InGe2SbTe5 [P3m1] by rev-vdW-DF2 → density 6.361 g cm⁻³, mean nearest-neighbour (NN) spacing 2.968 angstrom, a-axis length 4.271 angstrom, lattice parameter c 16.85 angstrom, In-site bond length averaged over the 6 nearest neighbours 3.029 angstrom [measured: InGe2SbTe5 (trigonal, P-3m1): density = 6.4356 g/cm³ (X-ray density from lattice parameters)]
α-Zr [P63/mmc] by PBE → density 6.474 g cm⁻³, mean nearest-neighbour (NN) spacing 3.189 angstrom, a-axis length 3.232 angstrom, lattice parameter c 5.172 angstrom, Zr-site bond length averaged over the 12 nearest neighbours 3.211 angstrom [measured: density = 6570 kg/m³ (300 K), a = 3.23, c = 5.15 Å (cph)]
CoNiAl2 intermetallic [P4/mmm] by PBE → density 5.984 g cm⁻³, mean nearest-neighbour (NN) spacing 2.484 angstrom, a-axis length 2.894 angstrom, lattice parameter c 5.684 angstrom, Ni-site bond length averaged over the 14 nearest neighbours 2.665 angstrom
ScHfFe4 intermetallic [F-43m], -1.5% isotropic strain within the (110) plane by PBEsol → density 9.371 g cm⁻³, mean nearest-neighbour (NN) spacing 2.528 angstrom, d_min(Sc–first shell) 2.794 angstrom, longest Sc–neighbour distance in the first coordination sphere 2.972 angstrom, (110) out-of-plane strain 1.260 %
HgPbSSe [R3m] by PBE → density 8.325 g cm⁻³, a-axis length 4.212 angstrom, lattice parameter c 20.21 angstrom, Hg-site bond length averaged over the 6 nearest neighbours 2.891 angstrom
CoCu intermetallic [Pm-3m] by PBEsol → density 9.360 g cm⁻³, mean nearest-neighbour (NN) spacing 2.417 angstrom, a-axis length 2.790 angstrom, min. NN distance for Cu 2.417 angstrom
sodium aluminum germanide NaAlGe [F-43m] by PBEsol → density 3.228 g cm⁻³, mean nearest-neighbour (NN) spacing 2.736 angstrom, a-axis length 6.318 angstrom, Na-site bond length averaged over the 4 nearest neighbours 2.736 angstrom
cesium rubidium tin chloride CsRbSn2Cl6 [P4/mmm] by PBEsol → density 3.337 g cm⁻³, mean nearest-neighbour (NN) spacing 2.972 angstrom, a-axis length 5.498 angstrom, lattice parameter c 11.01 angstrom, Sn-site bond length averaged over the 6 nearest neighbours 2.750 angstrom
titanium molybdenum nitride TiMo3N4 [P2/m] by PBE → density 8.157 g cm⁻³, mean nearest-neighbour (NN) spacing 2.157 angstrom, a-axis length 4.944 angstrom, length of lattice vector b 2.862 angstrom, lattice parameter c 5.637 angstrom, β angle of the conventional unit cell 90.12 °
Zn8S2Se3Te3 [Pmm2] by PBE → density 5.702 g cm⁻³, mean nearest-neighbour (NN) spacing 2.521 angstrom, a-axis length 3.659 angstrom, length of lattice vector b 7.459 angstrom, lattice parameter c 12.88 angstrom, average Zn-site bond length (first coordination sphere) 2.794 angstrom
Li2Co3Ni3C2 [P-4m2] by PBEsol → density 6.468 g cm⁻³, mean nearest-neighbour (NN) spacing 1.993 angstrom, a-axis length 3.685 angstrom, lattice parameter c 7.387 angstrom, Li-site bond length averaged over the 12 nearest neighbours 2.608 angstrom
Y2InPb5 intermetallic [I4/mmm] by PBE → density 9.611 g cm⁻³, mean nearest-neighbour (NN) spacing 3.420 angstrom, a-axis length 6.941 angstrom, lattice parameter c 9.529 angstrom, Pb-site bond length averaged over the 12 nearest neighbours 3.437 angstrom
TiSi5C6 [P3m1] by PBE → density 3.292 g cm⁻³, mean nearest-neighbour (NN) spacing 1.907 angstrom, a-axis length 3.132 angstrom, lattice parameter c 15.46 angstrom, Ti-site bond length averaged over the 4 nearest neighbours 2.004 angstrom
zirconium tungsten nitride ZrWN2 [P-3m1] by PBEsol → density 11.56 g cm⁻³, mean nearest-neighbour (NN) spacing 2.208 angstrom, a-axis length 2.922 angstrom, lattice parameter c 5.890 angstrom, W-site bond length averaged over the 6 nearest neighbours 2.176 angstrom
Ga2ScB3N6 [P3m1] by PBE → density 4.532 g cm⁻³, mean nearest-neighbour (NN) spacing 1.704 angstrom, a-axis length 2.931 angstrom, lattice parameter c 14.81 angstrom, Sc-site bond length averaged over the 4 nearest neighbours 1.997 angstrom
In2PBi [R3m] by PBEsol → density 6.281 g cm⁻³, mean nearest-neighbour (NN) spacing 2.637 angstrom, a-axis length 4.418 angstrom, lattice parameter c 22.03 angstrom, Bi-site bond length averaged over the 4 nearest neighbours 2.841 angstrom
HgPbSTe [R3m] by PBEsol → density 7.581 g cm⁻³, mean nearest-neighbour (NN) spacing 2.723 angstrom, a-axis length 4.797 angstrom, lattice parameter c 18.72 angstrom, Pb-site bond length averaged over the 4 nearest neighbours 2.849 angstrom
lanthanum niobate [Cmmm] by PBE → density 5.469 g cm⁻³, mean nearest-neighbour (NN) spacing 2.059 angstrom, a-axis length 7.267 angstrom, length of lattice vector b 7.475 angstrom, lattice parameter c 3.307 angstrom, La-site bond length averaged over the 6 nearest neighbours 2.401 angstrom [measured: LaNbO4 (monoclinic, C2/c): density = 5.906 g/cm³ (powder, X-ray density, XRD unit cell)]
Ga2PSb [R3m] by PBE → density 4.785 g cm⁻³, mean nearest-neighbour (NN) spacing 2.467 angstrom, a-axis length 4.149 angstrom, lattice parameter c 20.40 angstrom, Sb-site bond length averaged over the 4 nearest neighbours 2.625 angstrom
rock-salt yttrium arsenide, uniaxially strained by -0.75% along [001] by PBEsol → density 5.771 g cm⁻³, mean nearest-neighbour (NN) spacing 2.851 angstrom, d_min(As–first shell) 2.851 angstrom, longest As–neighbour distance in the first coordination sphere 2.875 angstrom, average transverse strain 0.080 % [measured: unstrained YAs (cubic, Fm-3m): density = 5.59 g/cm³]
BaCu2PI [I4mm] by PBE → density 5.493 g cm⁻³, mean nearest-neighbour (NN) spacing 2.686 angstrom, a-axis length 4.154 angstrom, lattice parameter c 14.80 angstrom, I-site bond length averaged over the 9 nearest neighbours 3.526 angstrom
TiNbVN3 [P-6m2], P-6m2 order with 0% unlike pairs by PBE → density 6.585 g cm⁻³, mean nearest-neighbour (NN) spacing 2.135 angstrom, a-axis length 2.875 angstrom, lattice parameter c 16.46 angstrom
2H-tungsten disulphide by rev-vdW-DF2 → density 7.634 g cm⁻³, mean nearest-neighbour (NN) spacing 2.416 angstrom, a-axis length 3.170 angstrom, lattice parameter c 12.39 angstrom, S-site bond length averaged over the 3 nearest neighbours 2.416 angstrom [measured: density = 7.6 g/cm³ (hexagonal, 298 K), a = 3.154 Å (2H)]
antiperovskite Cr3GaN [Pm-3m], -2.4% isotropic strain within the (001) plane by PBE → density 7.394 g cm⁻³, mean nearest-neighbour (NN) spacing 2.033 angstrom, d_min(Ga–first shell) 2.638 angstrom, longest Ga–neighbour distance in the first coordination sphere 2.687 angstrom, (001) out-of-plane strain 1.249 %